Computed values

[GGA-PBE] Li3NbTe4 [P-43m]: reciprocal of the direction-averaged inverse hole effective mass = 1.138 m_0, Hill shear modulus = 4.87 GPa, VRH-averaged elastic modulus E = 12.31 GPa, elastic stiffness coefficient c11 = 21.98 GPa, elastic stiffness coefficient c12 = 2.11 GPa, elastic stiffness coefficient c44 = 2.89 GPa